Calculated properties

| crystal | system | functional | remark | result |
|---|---|---|---|---|
| gas-phase reaction TiF2Cl2 → TiF2Cl + Cl | - | a collision-limit estimate on r2SCAN-D4//PBE0-D3(BJ) | not checked against measurements | upper-limit estimate of log10(k_∞ / s⁻¹) at T = 200 °C -28.8; upper-limit estimate of log10(k_∞ / s⁻¹) at T = 300 °C -20.8; upper-limit estimate of log10(k_∞ / s⁻¹) at T = 400 °C -15.2 |
| gas-phase reaction TaF4(OH) → TaF3(OH) + F | - | a collision-limit estimate on r2SCAN-D4//PBE0-D3(BJ) | not checked against measurements | upper-limit estimate of log10(k_∞ / s⁻¹) at T = 200 °C -47.2; upper-limit estimate of log10(k_∞ / s⁻¹) at T = 300 °C -35.9; upper-limit estimate of log10(k_∞ / s⁻¹) at T = 400 °C -27.9 |
| gas-phase reaction NbH5 → NbH4 + H | - | a collision-limit estimate on CCSD(T)//PBE0-D3(BJ) | not checked against measurements | upper-limit estimate of log10(k_∞ / s⁻¹) at T = 200 °C -10.4; upper-limit estimate of log10(k_∞ / s⁻¹) at T = 300 °C -5.8; upper-limit estimate of log10(k_∞ / s⁻¹) at T = 400 °C -2.6 |
| gas-phase reaction ReI(CO)5 → Re(CO)5 + I | - | a collision-limit estimate on ωB97M(2)//PBE0-D3(BJ) | not checked against measurements | upper-limit estimate of log10(k_∞ / s⁻¹) at T = 200 °C -13.8; upper-limit estimate of log10(k_∞ / s⁻¹) at T = 300 °C -8.4; upper-limit estimate of log10(k_∞ / s⁻¹) at T = 400 °C -4.6 |
| gas-phase reaction GeCl3(NHiPr) → GeCl3 + NHiPr | - | a collision-limit estimate on r2SCAN-D4//PBE0-D3(BJ) | not checked against measurements | upper-limit estimate of log10(k_∞ / s⁻¹) at T = 200 °C -13.1; upper-limit estimate of log10(k_∞ / s⁻¹) at T = 300 °C -7.3; upper-limit estimate of log10(k_∞ / s⁻¹) at T = 400 °C -3.2 |
| gas-phase reaction SiMe3I → SiMe2I + Me | - | a collision-limit estimate on CCSD(T)//PBE0-D3(BJ) | not checked against measurements | upper-limit estimate of log10(k_∞ / s⁻¹) at T = 200 °C -22.7; upper-limit estimate of log10(k_∞ / s⁻¹) at T = 300 °C -15.4; upper-limit estimate of log10(k_∞ / s⁻¹) at T = 400 °C -10.3 |
| gas-phase reaction Cd(OH)2 → Cd(OH) + OH | - | a collision-limit estimate on CCSD(T)//PBE0-D3(BJ) | not checked against measurements | upper-limit estimate of log10(k_∞ / s⁻¹) at T = 200 °C -20.3; upper-limit estimate of log10(k_∞ / s⁻¹) at T = 300 °C -13.8; upper-limit estimate of log10(k_∞ / s⁻¹) at T = 400 °C -9.1 |
| gas-phase reaction BiH2 → BiH + H | - | a collision-limit estimate on r2SCAN-D4//PBE0-D3(BJ) | not checked against measurements; spin-orbit coupling is treated only roughly | upper-limit estimate of log10(k_∞ / s⁻¹) at T = 200 °C -7.1; upper-limit estimate of log10(k_∞ / s⁻¹) at T = 300 °C -3.2; upper-limit estimate of log10(k_∞ / s⁻¹) at T = 400 °C -0.5 |
| gas-phase reaction GaMe2(NC4H8) → GaMe2 + NC4H8 | NC4H8: pyrrolidino | a collision-limit estimate on ωB97M(2)//PBE0-D3(BJ) | not checked against measurements | upper-limit estimate of log10(k_∞ / s⁻¹) at T = 200 °C -18.1; upper-limit estimate of log10(k_∞ / s⁻¹) at T = 300 °C -11.5; upper-limit estimate of log10(k_∞ / s⁻¹) at T = 400 °C -6.9 |
| the gas-phase reaction GeF3(OH) → GeF3 + OH | - | a collision-limit estimate on r2SCAN-D4//PBE0-D3(BJ) | not checked against measurements | upper-limit estimate of log10(k_∞ / s⁻¹) at T = 200 °C -28.0; upper-limit estimate of log10(k_∞ / s⁻¹) at T = 300 °C -20.0; upper-limit estimate of log10(k_∞ / s⁻¹) at T = 400 °C -14.4 |
| gas-phase reaction TaF5(CO) → TaF5 + CO | - | a collision-limit estimate on r2SCAN-D4//PBE0-D3(BJ) | not checked against measurements; at the collision or kT/h limit | upper-limit estimate of log10(k_∞ / s⁻¹) at T = 200 °C 13.0 |
| gas-phase reaction SnCl3(NEt2) → SnCl2(NEt2) + Cl | - | a collision-limit estimate on ωB97M(2)//PBE0-D3(BJ) | not checked against measurements | upper-limit estimate of log10(k_∞ / s⁻¹) at T = 200 °C -19.4; upper-limit estimate of log10(k_∞ / s⁻¹) at T = 300 °C -13.0; upper-limit estimate of log10(k_∞ / s⁻¹) at T = 400 °C -8.4 |
| gas-phase reaction [ScF3]2 → 2 ScF3 | - | a collision-limit estimate on CCSD(T)//PBE0-D3(BJ) | not checked against measurements | upper-limit estimate of log10(k_∞ / s⁻¹) at T = 200 °C -10.7; upper-limit estimate of log10(k_∞ / s⁻¹) at T = 300 °C -5.6; upper-limit estimate of log10(k_∞ / s⁻¹) at T = 400 °C -2.1 |
| gas-phase reaction GaH → Ga + H | - | a collision-limit estimate on ωB97M-V//PBE0-D3(BJ) | not checked against measurements | upper-limit estimate of log10(k_∞ / s⁻¹) at T = 200 °C -15.2; upper-limit estimate of log10(k_∞ / s⁻¹) at T = 300 °C -9.9; upper-limit estimate of log10(k_∞ / s⁻¹) at T = 400 °C -6.2 |
| gas-phase reaction Ru(vtms)(CO)4 → Ru(CO)4 + SiMe3(vinyl) | vtms: vinyltrimethylsilane | a collision-limit estimate on ωB97M-V//PBE0-D3(BJ) | not checked against measurements | upper-limit estimate of log10(k_∞ / s⁻¹) at T = 200 °C 5.9; upper-limit estimate of log10(k_∞ / s⁻¹) at T = 300 °C 8.4; upper-limit estimate of log10(k_∞ / s⁻¹) at T = 400 °C 10.1 |
| gas-phase reaction Zn(nBu)Cl → ZnCl + nBu | - | a collision-limit estimate on ωB97M-V//PBE0-D3(BJ) | not checked against measurements | upper-limit estimate of log10(k_∞ / s⁻¹) at T = 200 °C -13.7; upper-limit estimate of log10(k_∞ / s⁻¹) at T = 300 °C -8.0; upper-limit estimate of log10(k_∞ / s⁻¹) at T = 400 °C -4.0 |
| gas-phase reaction Si(NMe2)2(OiPr)2 → Si(NMe2)(OiPr)2 + NMe2 | - | a collision-limit estimate on PBE0-D3(BJ) | not checked against measurements | upper-limit estimate of log10(k_∞ / s⁻¹) at T = 200 °C -24.0; upper-limit estimate of log10(k_∞ / s⁻¹) at T = 300 °C -16.2; upper-limit estimate of log10(k_∞ / s⁻¹) at T = 400 °C -10.7 |
| gas-phase reaction AlCl2(OiPr) → AlCl(OiPr) + Cl | - | a collision-limit estimate on CCSD(T)//PBE0-D3(BJ) | not checked against measurements | upper-limit estimate of log10(k_∞ / s⁻¹) at T = 200 °C -36.6; upper-limit estimate of log10(k_∞ / s⁻¹) at T = 300 °C -27.3; upper-limit estimate of log10(k_∞ / s⁻¹) at T = 400 °C -20.7 |
| the gas-phase reaction AlHF2 → AlF2 + H | - | a collision-limit estimate on r2SCAN-D4//PBE0-D3(BJ) | not checked against measurements | upper-limit estimate of log10(k_∞ / s⁻¹) at T = 200 °C -21.1; upper-limit estimate of log10(k_∞ / s⁻¹) at T = 300 °C -14.5; upper-limit estimate of log10(k_∞ / s⁻¹) at T = 400 °C -9.9 |
| gas-phase reaction TiCl4(SMe2) → TiCl4 + Me2S | - | a collision-limit estimate on ωB97M-V//PBE0-D3(BJ) | not checked against measurements | upper-limit estimate of log10(k_∞ / s⁻¹) at T = 200 °C 12.7 |
| gas-phase reaction [Ge(OMe)2]2 → 2 Ge(OMe)2 | - | a collision-limit estimate on r2SCAN-D4//PBE0-D3(BJ) | not checked against measurements | upper-limit estimate of log10(k_∞ / s⁻¹) at T = 200 °C 8.3; upper-limit estimate of log10(k_∞ / s⁻¹) at T = 300 °C 10.2; upper-limit estimate of log10(k_∞ / s⁻¹) at T = 400 °C 11.6 |
| the gas-phase reaction Co(CO)2(NO)(SMe2) → Co(CO)2(NO) + Me2S | - | a collision-limit estimate on ωB97M(2)//PBE0-D3(BJ) | not checked against measurements | upper-limit estimate of log10(k_∞ / s⁻¹) at T = 200 °C -0.6; upper-limit estimate of log10(k_∞ / s⁻¹) at T = 300 °C 2.8; upper-limit estimate of log10(k_∞ / s⁻¹) at T = 400 °C 5.1 |
| the gas-phase reaction TaCl3(NMe2)2 → TaCl2(NMe2)2 + Cl | - | a collision-limit estimate on ωB97M-V//PBE0-D3(BJ) | not checked against measurements | upper-limit estimate of log10(k_∞ / s⁻¹) at T = 200 °C -24.0; upper-limit estimate of log10(k_∞ / s⁻¹) at T = 300 °C -16.9; upper-limit estimate of log10(k_∞ / s⁻¹) at T = 400 °C -12.0 |
| the gas-phase reaction VO(NMe2)3 → VO(NMe2)2 + NMe2 | - | a collision-limit estimate on ωB97M-V//PBE0-D3(BJ) | not checked against measurements; unsure, as CCSD(T) disagrees | upper-limit estimate of log10(k_∞ / s⁻¹) at T = 200 °C -8.5; upper-limit estimate of log10(k_∞ / s⁻¹) at T = 300 °C -3.5; upper-limit estimate of log10(k_∞ / s⁻¹) at T = 400 °C -0.1 |